Computed values

gaseous GeMe2(OAc), name: (acetato)dimethylgermanium by ωB97M-V//ωB97X-D3(BJ) (remark: not checked against measurements) → adiabatic electron affinity 1.95 eV
gaseous HfCpBr2, name: dibromo(cyclopentadienyl)hafnium by ωB97M-V//ωB97X-D3(BJ) (remark: not checked against measurements; a ground state's spin is unsure) → adiabatic electron affinity 0.82 eV, anion vertical detachment energy 0.99 eV
gaseous SiMe(CF3), name: methyl(trifluoromethyl)silicon by PBE0-D3(BJ)//ωB97X-D3(BJ) (remark: this method's mean absolute error is over its lab check's limit) → adiabatic electron affinity 1.47 eV
gaseous NiMe, name: methylnickel by ωB97M-V//ωB97X-D3(BJ) (remark: not checked against measurements; a ground state's spin is unsure) → adiabatic electron affinity 0.37 eV, anion vertical detachment energy 0.41 eV
gaseous CHF=CF, name: 1,2-difluorovinyl radical by r2SCAN-D4//ωB97X-D3(BJ) (remark: this method's mean absolute error is over its lab check's limit) → adiabatic electron affinity 1.79 eV
gaseous Mo(tBu)Cl4, name: (tert-butyl)tetrachloromolybdenum by ωB97M-V//ωB97X-D3(BJ) (remark: not checked against measurements) → adiabatic electron affinity 3.79 eV
gaseous HfEt(NMe2)3, name: tris(dimethylamido)(ethyl)hafnium by r2SCAN-D4//ωB97X-D3(BJ) (remark: not checked against measurements; the ion is at best metastable) → adiabatic electron affinity -0.53 eV, anion vertical detachment energy 0.46 eV
gaseous GaMe(NH2)2, name: diamido(methyl)gallium by ωB97M-V//ωB97X-D3(BJ) (remark: not checked against measurements; the ion is at best metastable) → adiabatic electron affinity -0.38 eV, anion vertical detachment energy 0.30 eV
gaseous Mg(NHtBu), name: (tert-butylamido)magnesium by ωB97M-V//ωB97X-D3(BJ) (remark: not checked against measurements) → adiabatic electron affinity 1.15 eV
gaseous Ru(CO)4(PMe3), name: tetracarbonyl(trimethylphosphine)ruthenium by B2GP-PLYP-D3(BJ)//ωB97X-D3(BJ) (remark: not checked against measurements; the ion is at best metastable; a dipole-bound anion wouldn't show in this basis) → adiabatic electron affinity -0.04 eV
gaseous BCl2Br, name: bromodichloroborane by B2GP-PLYP-D3(BJ)//ωB97X-D3(BJ) (remark: not checked against measurements) → adiabatic electron affinity 0.60 eV, anion vertical detachment energy 1.79 eV
gaseous Rh(MeCp)(C4H6), name: (butadiene)(methylcyclopentadienyl)rhodium by PBE0-D3(BJ)//ωB97X-D3(BJ) (remark: not checked against measurements; the ion is at best metastable) → adiabatic electron affinity (the anion is rearranged) -0.32 eV, anion vertical detachment energy (the anion is rearranged) 1.48 eV
gaseous TiCl(NMe2)2, name: chlorobis(dimethylamido)titanium by PBE0-D3(BJ)//ωB97X-D3(BJ) (remark: not checked against measurements; a ground state's spin is unsure) → adiabatic electron affinity 0.58 eV, anion vertical detachment energy 1.00 eV
gaseous Ti(OMe)3, name: trimethoxotitanium by ωB97M-V//ωB97X-D3(BJ) (remark: not checked against measurements; more diffuse functions might bind the anion more) → adiabatic electron affinity 0.06 eV, anion vertical detachment energy 0.15 eV
gaseous MoCp2(NH2)2, name: diamidobis(cyclopentadienyl)molybdenum by B2GP-PLYP-D3(BJ)//ωB97X-D3(BJ) (remark: not checked against measurements; a ground state's spin is unsure) → adiabatic electron affinity 0.23 eV, anion vertical detachment energy 1.07 eV
gaseous Cr(CO)2, name: dicarbonylchromium by CCSD(T)//ωB97X-D3(BJ) (remark: not checked against measurements; a ground state's spin is unsure) → adiabatic electron affinity 0.77 eV, anion vertical detachment energy 0.88 eV
gaseous tBuSH, name: tert-butanethiol by CCSD(T)//ωB97X-D3(BJ) (remark: not checked against measurements; the ion is at best metastable) → adiabatic electron affinity (the anion is in loosely held pieces) -0.54 eV, anion vertical detachment energy (the anion is in loosely held pieces) 2.53 eV
gaseous Ti(NH2)3, name: triamidotitanium by r2SCAN-D4//ωB97X-D3(BJ) (remark: not checked against measurements; a ground state's spin is unsure; more diffuse functions might bind the anion more; the ion is at best metastable) → adiabatic electron affinity -0.15 eV, anion vertical detachment energy 0.22 eV
gaseous WO2, name: tungsten dioxide by B2GP-PLYP-D3(BJ)//ωB97X-D3(BJ) (remark: not checked against measurements; spin-contaminated) → adiabatic electron affinity 1.96 eV, anion vertical detachment energy 2.13 eV
gaseous Fe(CO)2(NMe3), name: dicarbonyl(trimethylamine)iron by ωB97M-V//ωB97X-D3(BJ) (remark: not checked against measurements; the ion is at best metastable; spin-contaminated; a ground state's spin is unsure) → adiabatic electron affinity -0.06 eV
gaseous BiI, name: bismuth monoiodide by B2GP-PLYP-D3(BJ)//ωB97X-D3(BJ) (remark: not checked against measurements; a ground state's spin is unsure) → adiabatic electron affinity 1.72 eV
gaseous SO, name: sulfur monoxide by PBE0-D3(BJ)//ωB97X-D3(BJ) (remark: this method's mean absolute error is over its lab check's limit) → adiabatic electron affinity 1.06 eV
gaseous AlMe2(O2CH), name: (formato)dimethylaluminium by ωB97M-V//ωB97X-D3(BJ) (remark: not checked against measurements; the ion is at best metastable) → adiabatic electron affinity -0.19 eV, anion vertical detachment energy 1.35 eV
gaseous Mo(CO)(PMe3), name: carbonyl(trimethylphosphine)molybdenum by r2SCAN-D4//ωB97X-D3(BJ) (remark: not checked against measurements; a ground state's spin is unsure) → adiabatic electron affinity 0.62 eV, anion vertical detachment energy 0.64 eV
gaseous CF3CF2CHOH by ωB97M-V//ωB97X-D3(BJ) (remark: not checked against measurements) → adiabatic electron affinity (the anion is rearranged) 3.55 eV
gaseous FeOF2, name: difluorooxoiron by B2GP-PLYP-D3(BJ)//ωB97X-D3(BJ) (remark: not checked against measurements; the double hybrid and the other functionals disagree; spin-contaminated; an electronic state is unsure) → adiabatic electron affinity 4.92 eV
gaseous SbBr2, name: antimony dibromide by r2SCAN-D4//ωB97X-D3(BJ) (remark: not checked against measurements; a ground state's spin is unsure) → adiabatic electron affinity 1.99 eV, anion vertical detachment energy 3.37 eV
gaseous BHCl2, name: dichloroborane by CCSD(T)//ωB97X-D3(BJ) (remark: not checked against measurements) → adiabatic electron affinity 0.22 eV, anion vertical detachment energy 1.20 eV
gaseous HfH3, name: hafnium trihydride by CCSD(T)//ωB97X-D3(BJ) (remark: not checked against measurements; a ground state's spin is unsure; spin-contaminated) → adiabatic electron affinity 0.63 eV, anion vertical detachment energy 0.59 eV
gaseous AlMe2(CH2tBu), name: dimethyl(neopentyl)aluminium by PBE0-D3(BJ)//ωB97X-D3(BJ) (remark: not checked against measurements; the ion is at best metastable) → adiabatic electron affinity 0.08 eV, anion vertical detachment energy 0.84 eV
gaseous SOCl2, name: thionyl chloride by CCSD(T)//ωB97X-D3(BJ) → adiabatic electron affinity 2.40 eV
gaseous CH3CH2CHSH by ωB97M-V//ωB97X-D3(BJ) (remark: not checked against measurements) → adiabatic electron affinity 0.59 eV